First-principles data

## tetragonal magnesium ferrite [I41/amd], +0.8% biaxial strain in the (100) plane
SevenNet-0 (machine-learned potential) results
remark: doubtful
E_strained − E_unstrained: 1.121 meV atom⁻¹
half-trace of the in-plane stress tensor (compression negative): 2.014 GPa